tetragonal GaAlSb2 [#115], point defect Si_i, atomically ordered alloy, growth limit most favourable to defect formation, silicon chemical potential of 0 eV measured from the element
functional: r2SCAN+rVV10 with HSE06 band edges
remark: a lower state may be missing; the defect may not keep this charge in a larger cell; not checked against measurements
formation energy with Fermi level at valence band top (charge +3): 2.98 eV